## Mg5ZnSn (P4/mmm)
DFT (r2SCAN) results
CIELAB lightness L*: 88
CIELAB a*: 0.00
CIELAB b* (+ yellow, − blue): -3
chroma (C*ab): 3

## Ag6In (R-3)
DFT (r2SCAN) results
CIELAB lightness L*: 94
CIELAB a*: -3
CIELAB b* (+ yellow, − blue): 16
chroma (C*ab): 16

## ZrPd6Au (P4/mmm)
DFT (r2SCAN) results
CIELAB lightness L*: 81
CIELAB a*: -1
CIELAB b* (+ yellow, − blue): -4
chroma (C*ab): 4

## SrLa3Pd8 (P3m1)
DFT (r2SCAN) results
CIELAB lightness L*: 78
CIELAB a*: 0.00
CIELAB b* (+ yellow, − blue): 1
chroma (C*ab): 1

## LaPd5Au2 (I4/mmm)
DFT (r2SCAN) results
CIELAB lightness L*: 80
CIELAB a*: 1
CIELAB b* (+ yellow, − blue): 5
chroma (C*ab): 5

## La2CuZn4Al3 (P-4m2)
DFT (r2SCAN) results
CIELAB lightness L*: 79
CIELAB a*: 0.00
CIELAB b* (+ yellow, − blue): 1
chroma (C*ab): 1

## SrLa2Ni (R3m)
DFT (r2SCAN) results
CIELAB lightness L*: 76
CIELAB a*: 6
CIELAB b* (+ yellow, − blue): 4
chroma (C*ab): 7

## V6Mo5Al (Immm)
DFT (r2SCAN) results
CIELAB lightness L*: 82
CIELAB a*: 1
CIELAB b* (+ yellow, − blue): 2
chroma (C*ab): 3

## NdPtGa (Pnma)
DFT (r2SCAN) results
CIELAB lightness L*: 75
CIELAB a*: 4
CIELAB b* (+ yellow, − blue): 5
chroma (C*ab): 6

## ZrRhPd2 (P4/mmm)
DFT (r2SCAN) results
CIELAB lightness L*: 82
CIELAB a*: 0.00
CIELAB b* (+ yellow, − blue): -4
chroma (C*ab): 4

## CaMg3In9 (C2/m)
DFT (r2SCAN) results
CIELAB lightness L*: 92
CIELAB a*: -1
CIELAB b* (+ yellow, − blue): -1
chroma (C*ab): 1

## MgHfIn2 (P4/mmm)
DFT (r2SCAN) results
CIELAB lightness L*: 80
CIELAB a*: 1
CIELAB b* (+ yellow, − blue): 0.00
chroma (C*ab): 1

## Ti4SiAsN2 (P-6m2)
DFT (r2SCAN) results
CIELAB lightness L*: 81
CIELAB a*: 1
CIELAB b* (+ yellow, − blue): 3
chroma (C*ab): 4

## Mg5Ag2Ga5 (C2/m)
DFT (r2SCAN) results
CIELAB lightness L*: 88
CIELAB a*: 0.00
CIELAB b* (+ yellow, − blue): -1
chroma (C*ab): 1

## Sr3Ni2Cu2As4 (P-3m1)
DFT (r2SCAN) results
CIELAB lightness L*: 64
CIELAB a*: -5
CIELAB b* (+ yellow, − blue): -1
chroma (C*ab): 5

## YZr2 (Cmcm)
DFT (r2SCAN) results
CIELAB lightness L*: 82
CIELAB a*: 0.00
CIELAB b* (+ yellow, − blue): 1
chroma (C*ab): 1

## Na5Sn2 (R-3m)
DFT (r2SCAN) results
CIELAB lightness L*: 75
CIELAB a*: -3
CIELAB b* (+ yellow, − blue): -12
chroma (C*ab): 12

## Mg2RhAl (P4mm)
DFT (r2SCAN) results
CIELAB lightness L*: 80
CIELAB a*: -2
CIELAB b* (+ yellow, − blue): -2
chroma (C*ab): 3

## LaZn3Ge2 (C2/m)
DFT (r2SCAN) results
CIELAB lightness L*: 80
CIELAB a*: 2
CIELAB b* (+ yellow, − blue): 0.00
chroma (C*ab): 2

## Ta2CSb2 (R-3m)
r²SCAN+rVV10 results
CIELAB lightness L*: 77
CIELAB a*: -2
CIELAB b* (+ yellow, − blue): 3
chroma (C*ab): 4

## Pd3Pt4Al2 (C2/m)
DFT (r2SCAN) results
CIELAB lightness L*: 84
CIELAB a*: -1
CIELAB b* (+ yellow, − blue): 4
chroma (C*ab): 4

## Pd5CdP (P4/mmm)
DFT (r2SCAN) results
CIELAB lightness L*: 81
CIELAB a*: -1
CIELAB b* (+ yellow, − blue): 1
chroma (C*ab): 1

## Ca3Ni2Ge8 (Cmmm)
DFT (r2SCAN) results
CIELAB lightness L*: 80
CIELAB a*: 1
CIELAB b* (+ yellow, − blue): 0.00
chroma (C*ab): 1

## Ca3ScAl8 (P3m1)
DFT (r2SCAN) results
CIELAB lightness L*: 81
CIELAB a*: -2
CIELAB b* (+ yellow, − blue): -1
chroma (C*ab): 2

## RhPt8Al2 (C2/m)
DFT (r2SCAN) results
CIELAB lightness L*: 85
CIELAB a*: 0.00
CIELAB b* (+ yellow, − blue): 3
chroma (C*ab): 3

## MgTi2Mo (P4/mmm)
DFT (r2SCAN) results
CIELAB lightness L*: 78
CIELAB a*: -1
CIELAB b* (+ yellow, − blue): 2
chroma (C*ab): 3

## SrLa3Pt8 (R3m)
DFT (r2SCAN) results
CIELAB lightness L*: 78
CIELAB a*: 5
CIELAB b* (+ yellow, − blue): 3
chroma (C*ab): 6

## ZrMo3 (P4/mmm)
DFT (r2SCAN) results
CIELAB lightness L*: 81
CIELAB a*: 4
CIELAB b* (+ yellow, − blue): 2
chroma (C*ab): 5

## La3Mg2Pt3In (Amm2)
DFT (r2SCAN) results
CIELAB lightness L*: 78
CIELAB a*: -1
CIELAB b* (+ yellow, − blue): 13
chroma (C*ab): 13

## Sc3TiCo4 (P4/mmm)
DFT (r2SCAN) results
CIELAB lightness L*: 76
CIELAB a*: -2
CIELAB b* (+ yellow, − blue): -3
chroma (C*ab): 3

## Mg2Ag9Ga (P4/mmm)
DFT (r2SCAN) results
CIELAB lightness L*: 91
CIELAB a*: 0.00
CIELAB b* (+ yellow, − blue): 17
chroma (C*ab): 17

## ZrPt5P (P4/mmm)
DFT (r2SCAN) results
CIELAB lightness L*: 79
CIELAB a*: 1
CIELAB b* (+ yellow, − blue): -1
chroma (C*ab): 1